Crystal & Space group & System & Theory & Remark & Result \\
\hline
clean NiAl(110) surface & - & F atom (bonded to C) of intact adsorbed CF, adsorbed at a surface density of 1.08 × 10¹⁴ per cm² & PBEsol ΔSCF on r2SCAN+rVV10 geometries & not checked against measurements; at best metastable, as a reacted form is lower & F 1s core-electron binding energy shift (ΔCEBE) relative to F bound to H in an isolated HF molecule once the adsorbate-free substrate's work function is added -4.51 eV \\
gas-phase dissociative ionization e⁻ + InMe3(OMe2) → InMe2(OMe2)⁺ + CH3 + 2 e⁻ & - & - & B2GP-PLYP-D3(BJ)//ωB97X-D3(BJ) & not checked against measurements & thermochemical threshold at 0 K 7.72 eV \\
AlCl3 adsorbed on fluorinated anatase TiO2(001), with 4.7 terminal F per nm² & - & undissociated, 0.78 molecules/nm² & RPBE-D3//r2SCAN+rVV10 & not checked against measurements; the real surface's reconstruction is left out & E$_{ads}$ (vs. ½ Al$_2$Cl$_6$) -0.38 eV \\
gas-phase ion-pair formation e⁻ + ZnEt(CF3) → Zn(CF3)⁻ + C2H5⁺ + e⁻ & - & - & PBE0-D3(BJ)//ωB97X-D3(BJ) & not checked against measurements & thermochemical threshold at 0 K 9.28 eV \\
hydroxylated (0001)-oriented wurtzite ZnO surface with 5.6 × 10¹⁴ bridging OH/cm² & - & band of the O-H stretch of OH bonded to three Zn (6 modes per cell), A$_{cell}$ = 1.1 nm² & PBEsol & such values missed their lab check in r2SCAN+rVV10; the slab has an unscreened polarization field & intensity-weighted band center in the harmonic approximation 3701 cm⁻¹ \\
the aqueous cleavage of the Si-O bond of SiF3-OSO2OH (a cluster model of SiO2 in sulfuric acid) by F⁻ & - & 3 further explicit waters, etchant at 1 mol/L, associative path & r2SCAN-D4/SMD//B3LYP-D4 & this method missed its lab check; the change with temperature is unreliable & log10(k$_{Eyring}$/s⁻¹) per bond at 80 °C with 1 mol/L etchant 9.8 \\
tetragonal Ru-Al compound Ru$_2$Al$_3$ & I4/mmm & one N atom captured by the Ru monovacancy, N at a site neighboring 5 Al & r²SCAN & - & shortest N-Al interatomic distance 1.84 angstrom; off-centre distance of nitrogen from the closest ideal ruthenium site (vacated) 1.28 angstrom \\
indium zinc oxide (amorphous, 1 In per 5 Zn) & - & In atom (bonded to 5 O; 2.88 Å from the defect) at an O vacancy holding one H (charge +1; as H on metal; the missing O was bonded to 3 In; nearest metals In at 2.1 Å, In at 2.2 Å, In at 2.9 Å, In at 3.5 Å and Zn at 3.6 Å) & HSE06 on r2SCAN geometries & such values missed their lab check, which had only other elements; a learned potential made the glass & ¹¹⁵In C_Q 287 MHz \\
WSi2 & I4/mmm & interstitial B, most stable site, B next to 4 Si and 4 W, B taken from B2H6 with release of H2 & PBEsol on rescaled r2SCAN geometries & not checked against measurements & solution energy without ZPE correction 2.82 eV; energy of solution corrected for zero-point vibrations using r2SCAN frequencies 2.50 eV \\
amorphous In-Ga-Zn-O (In:Ga:Zn = 1:1:2) & - & Zn atom (bonded to 5 O; to 4 O without the defect; 2.60 Å from the defect) at interstitial H (charge +1; as a hydroxyl; nearest metals Zn at 2.5 Å, Zn at 2.6 Å, In at 2.8 Å, Zn at 2.8 Å and Zn at 2.9 Å) & r²SCAN & not checked against measurements; a learned potential made the glass; without the cell's charged background, about 0.2 eV higher per unit of positive charge; with the core hole its sign may differ & Zn 1s XPS binding energy shift (initial-state approximation) referenced to the mean of all Zn sites in the defect-free film 0.54 eV; Zn 1s BE shift (initial state only, same atom, defective minus pristine) 0.35 eV \\
hexagonal Zr$_2$Ni$_{12}$P$_7$ (zirconium nickel phosphide) & P-6 & relaxed using the r2SCAN functional & HSE06 & - & ρ₀λ product along a (constant mean free path approximation) 56.8 ×10⁻¹⁶ Ω m²; resistivity–mean free path product for transport along c, constant-λ approximation 22.1 ×10⁻¹⁶ Ω m²; resistivity scaling figure of merit ρλ (constant-λ approximation, from orientation-averaged σ) 37.3 ×10⁻¹⁶ Ω m² \\
cubic Co-Al compound CoAl & Pm-3m & one B atom captured by the Al monovacancy, B adjacent to 8 Co and 6 Al & PBEsol on rescaled r2SCAN geometries & not checked against measurements; run without spin, though r2SCAN would give the crystal moments & interstitial B–vacancy binding energy without zero-point correction (positive = attractive) 4.49 eV; zero-point-corrected vacancy binding energy E$_{bind}$ of interstitial B (ZPE from r2SCAN, positive when binding is favorable) 4.59 eV \\
amorphous In-Ga-Zn-O (In:Ga:Zn = 1:3:2) & - & O atom (neighbours Ga at 1.80 Å (which has 4 O), Ga at 1.82 Å (3 O), In at 2.16 Å (6 O); 2.61 Å from the defect) at an O vacancy holding one H (charge +1; as H on metal; the missing O was bonded to 1 In and 2 Ga; nearest metals Ga at 1.9 Å, Ga at 1.9 Å, In at 2.7 Å, Zn at 3.4 Å and In at 3.5 Å) & HSE06 ΔSCF on r2SCAN geometries & not checked against measurements; a learned potential made the glass; without the cell's charged background, about 0.2 eV higher per unit of positive charge & O 1s core-level shift (CLS) from the mean O binding energy in the pristine film 0.32 eV \\
NiSi & Pnma & dissolved Pt, rich limits set by the pure elements or spontaneous vacancies, ignoring other compounds & PBEsol on r2SCAN geometries & not checked against measurements & Ni-rich equilibrium activation enthalpy of interstitial diffusion, with its most stable site as the zero of energy 3.51 eV; Si-rich equilibrium activation enthalpy of interstitial diffusion, with its most stable site as the zero of energy 4.69 eV \\
W(110) whose terrace holds 0.9 F atoms per nm² & - & etch step *WF2 + *F → WF3(g) (the W is an adatom, and takes F from the terrace), A = 1.13 nm² per surface cell & RPBE//r2SCAN+rVV10 & not checked against measurements; a higher saddle may lie on the way; the open-shell product is less sure & overall barrier including desorption (largest rise from any state to a later one) 4.17 eV \\
cubic RuSi (ruthenium silicide) & Pm-3m & O interstitial (O$_{\mathrm{i}}$), p(O$_2$) = 1 bar, compound formation neglected & RPBE on rescaled r2SCAN geometries & not checked against measurements & log₁₀ solubility of O (O/host atomic ratio) at 100 °C -31.2; log₁₀ solubility of O (O/host atomic ratio) at 400 °C -19.0; log₁₀ solubility of O (O/host atomic ratio) at 800 °C -13.3 \\